Compound  Case  Method  d$_{min}$(Si-Cu) [Å]  Bader charge on the silicon solute [e]  Solute-induced expansion normal to the boundary (relative to the clean boundary) [Å]
silicon impurity at a Σ13 (320)/[001] symmetric tilt grain boundary in face-centered cubic copper  on Cu sites, solute coverage 1.45 atoms/nm²  DFT (r2SCAN)  2.25  0.20  0.01